Calculated properties

rhombohedral BiSbSeTe2 (R3m), sheet, 1 layer thick
functional: PBE+D3
cleaving energy: 0.47 J m⁻²

rhombohedral indium aluminum oxide InAlO3 (R3c), neutral V(O), 40 atoms per supercell
functional: r²SCAN+D4
calculated largest E_g near the Fermi energy: 2.056 eV
calculated occupied-unoccupied gap: 2.056 eV

tetragonal potassium magnesium antimonide KMgSb (100) (P4/nmm), slab thickness = 4.8 Å
functional: vdW-DF-cx
conduction band minimum below the vacuum level: 1.36 eV

Pt2Se3S, sheet
functional: SevenNet-l3i5 (machine-learned potential)
ΔH_f: -0.38 eV/atom